DFT results

Calculations on As substituting for S (4-fold site) in AgTaS3 [Cmcm] (1 in 18) with PBEsol yield a substitutional energy of 1.65 eV.
Calculations on Sb6SeTe8 [Cm] with LDA yield a theoretical HOMO-LUMO energy gap ΔE_HL of 0.162 eV.
With PBEsol, we obtain for the (101̄0) face of AsKSn [P6₃mc] (3.6 Å thick film) a surface energy σ of 0.44 J/m2.
With MACE-MPA-0 (machine-learned potential), we obtain for the (010) surface of HfMoSi [Pnma] (5.2 Å film) a surface energy σ of 2.56 J/m2.